Simulation summary

[r2SCAN] cubic CuRh2Te4 (Fd-3m, cubic), (110) surface: surface energy σ = 0.71 J/m2
[r2SCAN] tetragonal CuIn3P2Te2 (P-4m2, tetragonal), (001) surface: surface energy σ = 0.30 J/m2
[r2SCAN] monoclinic Mg5Ti13O30 (Pm, monoclinic), (001) surface: surface energy σ = 0.93 J/m2
[r2SCAN+rVV10] orthorhombic KCaNb2O6 (Cmmm, orthorhombic), (110) surface (remark: perhaps lowered by a distortion): surface energy σ = 1.27 J/m2